Formula  Space group  Method  Result
AuLi2PSe4  I-42m  mTASK  calculated E_g 1.70 eV
hexagonal Hf4GeC2P  P-6m2  r²SCAN-L  ΔE_f -1.04 eV per atom
NaGaGeSe2S2  C2  LDA  conduction-band effective mass 0.34 m0
rhombohedral Li3AgCl4  R3m  BLYP  volume per atom 24.5 Å3/atom